{"compound": "a Si dangling bond (backed by two Si and one O) near the interface of SiO2 on Si(001)", "system": "1.2 Å into the Si from interface 1, total charge 0, reaction: Si• + H2 → Si-H + H", "method": "r²SCAN+rVV10", "remark": "one path at one site in one model; the released atom ends up bonded, not free; the same calculation in HSE06 missed its lab check", "EIS relative to neutral DB + H2(g) [eV]": -0.01, "ETS relative to neutral DB + H2(g) [eV]": 0.84, "final-state energy relative to the isolated neutral dangling bond and gas-phase H2 [eV]": -0.40, "reaction energy ΔEr with non-interacting reactants and non-interacting products [eV]": 1.00}